{"compound": "Fe3Rh4Si", "space_group": "I4/mmm", "method": "PET-OMat-S (machine-learned potential)", "formation energy [eV per atom]": -0.3}
{"compound": "In3Ga4P4As3", "space_group": "R3m", "method": "r2SCAN", "formation energy [eV per atom]": -0.4}
{"compound": "ZrTaCr2C4", "space_group": "R-3m", "method": "PET-OMat-S (machine-learned potential)", "formation energy [eV per atom]": -0.2}
{"compound": "Cu2Cd2SSe3", "space_group": "Cmmm", "method": "PET-MAD-S 1.6 (machine-learned potential)", "formation energy [eV per atom]": -0.2}